{"compound": "AgTeSe₂", "space_group": "No. 107", "method": "r²SCAN", "absorption cross section per unit volume of a small sphere in water from 400 to 700 nm [μm²/μm³]": 16, "absorption cross section per unit volume of a small sphere in water from 700 to 1350 nm [μm²/μm³]": 1.4}
{"compound": "KHC₅O₄S₂", "space_group": "No. 14", "method": "r2SCAN+rVV10", "m_e*[010] [m0]": 1.4, "electron mass parallel to the a-axis [m0]": 19}
{"compound": "KPrCr2O8", "space_group": "P-3m1", "method": "r²SCAN", "absolute value of eQV_zz/h at the chromium nucleus [MHz]": 2.90, "highest-frequency Cr NQR line [MHz]": 1.45}
{"compound": "Sr₁₂Ga₆Al", "space_group": "No. 204", "method": "r²SCAN", "average Bader charge of Sr [e]": 1.16, "average Bader charge of Ga [e]": -1.62, "average Bader charge of Al [e]": -2.81}
{"compound": "TiMoSn", "space_group": "I4/mmm", "method": "r²SCAN", "total magnetic moment per atom [Bohr magnetons per atom]": 0.00}
{"compound": "KLuBeSe₃", "space_group": "No. 63", "method": "r2SCAN + SOC", "r²SCAN energy gap with spin-orbit interaction [eV]": 2.41}
{"compound": "Cs₂Mn₃Br₈", "space_group": "No. 12", "method": "r2SCAN+U+rVV10", "formation energy from the elements [eV atom⁻¹]": -1.48}
{"compound": "C₁₆H₁₆", "space_group": "No. 118", "method": "r2SCAN+rVV10 shifted to the HSE06 gap", "direct optical absorption onset E_onset at 1 μm⁻¹ [eV]": 4.31, "theoretical optical absorption onset relative to E_g [eV]": 0.11, "direct optical absorption onset E_onset at 10 μm⁻¹ [eV]": 4.58, "optical absorption coefficient for vertical transitions at a wavelength of 589 nm [per μm]": 0.00, "ideal PCE at 0.5 μm absorber thickness (direct transitions only) [%]": 0.0}
{"compound": "ScZn₁₁Si", "space_group": "No. 12", "method": "r²SCAN", "reflectance at a wavelength of 450 nm [%]": 70, "reflectance at a wavelength of 550 nm [%]": 70, "reflectance at a wavelength of 633 nm [%]": 68, "reflectance at a wavelength of 650 nm [%]": 68}
{"compound": "PdPtAgSb", "space_group": "F-43m", "method": "r²SCAN", "imaginary dielectric function ε_2 (interband only) at 0.5 eV": 70, "imaginary dielectric function ε_2 (interband only) at 0.75 eV": 58, "imaginary dielectric function ε_2 (interband only) at 1 eV": 30, "imaginary dielectric function ε_2 (interband only) at 1.25 eV": 10, "imaginary dielectric function ε_2 (interband only) at 1.5 eV": 6.3, "imaginary dielectric function ε_2 (interband only) at 2 eV": 8.1}
{"compound": "ErSi", "space_group": "Cmcm", "method": "r²SCAN", "silicon electric field gradient (V_zz) [×10²¹ V/m²]": -2.70, "η of the EFG at Si": 0.61}
{"compound": "YBiSe₃", "space_group": "No. 11", "method": "r2SCAN+rVV10", "bulk elastic modulus [GPa]": 34}